First-principles data

LiAl3, (100) film, about 10 Å thick, with In for the outermost Al / PBE / ⟨dNN⟩: 2.821 Å / substituent–host NN distance in the slab: 2.757 Å
CdBiS2I (C2/m, #12) / r2SCAN / cell volume per atom: 27.5 Å³ per atom
Li3In2 (R-3m) / r2SCAN / calculated bandgap: 0.00 eV
AlN (aluminum nitride) (Fm-3m, #225), (110) surface plane, t_film = 4.3 Å / LDA / electron work function: 4.63 eV [experiment: AlN (P63mc): work function = 4.7 eV]
GaAl4As4Sb (R3m), neutral Ga-on-Al antisite (site 3 of 4), 40-atom cell, from the pure elements / LDA (remark: doubtful: it includes the strain energy of another functional's geometry) / formation energy E_f: 0.36 eV
GaAl3PAs3(11-20) (R3m, #160), t_film = 10.0 Å / HSE06 / electron affinity (EA): 4.26 eV
Si3C2Ge(100) (Imm2, #44), t_film = 4.9 Å / r2SCAN / electron work function: 5.33 eV
MnPS3 (manganese phosphorus trisulfide) (C2/m, #12), 2D slab, number of layers: 1 / LDA (remark: not the ground state) / net magnetic moment μ: 1.00 μB/atom
CoAg (P-6m2, #187) / PBE / net magnetic moment μ: 0.88 μB/atom
Mo3CrN4(11-20) (P-6m2, #187), t_film = 7.0 Å / r2SCAN (remark: doubtful: it includes the strain energy of another functional's geometry) / γ_surf: 2.46 J m⁻²
ZrSnS4 (P2/m, #10) / PET-MAD-S 1.6+D3(BJ) (machine-learned potential) / K0: 35 GPa
Mg2CdO3(110) (I4/mmm, #139), t_film = 6.7 Å / PBEsol / electron affinity (EA): 3.21 eV